Computed values

## N at the coincidence interface of Rh(111) with O-terminated α-quartz SiO2(0001), one solute atom per 0.81 nm², matched at 13:4 surface cells, rotated by 13.9°, SiO2 strained by -1.5% and -1.5%
r2SCAN results
remark: not checked against measurements; an idealized interface, with no sites tried inside the SiO2
segregation energy from an interstitial site in bulk Rh (negative if bound) (most stable site): -1.10 eV